Calculated properties

- V6AlMg7LiO15 (P1, triclinic), neutral vanadium-site vacancy, V-rich regime: r²SCAN+U ΔE_f 0.78 eV
- Ag2Rb13P5 (P63/mmc, hexagonal): r²SCAN+rVV10 average volume per atom 36.6 A^3/atom